DFT results

When 121Sb Mössbauer spectroscopy of Fe2Ti3Sb(PO4)6 in No. 1 is calculated with DFT-r2SCAN, the isomer shift against InSb (Sb) is -10.03 mm/s, the quadrupole coupling (Sb) is 2.42 mm/s, the field gradient Vzz (Sb) is -5.53 ×10²¹ V/m² and the field gradient's asymmetry (Sb) is 0.33.
When 121Sb Mössbauer spectroscopy of La3SbI3 in No. 214 is calculated with r2SCAN+rVV10, the isomer shift against InSb (Sb) is 1.27 mm/s, the quadrupole coupling (Sb) is -0.50 mm/s, the field gradient Vzz (Sb) is 1.15 ×10²¹ V/m² and the field gradient's asymmetry (Sb) is 0.00.
We ran DFT-r2SCAN on the 121Sb Mössbauer spectrum of CrMnSb2 in P-3m1 and found that its isomer shift against InSb (Sb) is 0.46 mm/s, its quadrupole coupling (Sb) is -0.64 mm/s, its field gradient Vzz (Sb) is 1.45 ×10²¹ V/m² and its field gradient's asymmetry (Sb) is 0.00.
When 121Sb Mössbauer spectroscopy of FrPbSb in No. 12 is calculated with r2SCAN+rVV10, the isomer shift against InSb (Sb) is -0.45 mm/s, the quadrupole coupling (Sb) is 6.28 mm/s, the field gradient Vzz (Sb) is -14.3 ×10²¹ V/m² and the field gradient's asymmetry (Sb) is 0.12.